Computed values

r2SCAN predicts that Sc3B [Pmmm] has a formation energy of -0.3 eV per atom.
r2SCAN predicts that Cu₃Si₃B₂ [P1, No. 1] has a formation energy of 0.1 eV per atom.
r2SCAN gives Fe₂Ti₃N₃ [I4/mmm, No. 139] a formation energy of -1.4 eV per atom.
r2SCAN predicts that SiB₅C [C2/m, No. 12] has a formation energy of 0.0 eV per atom.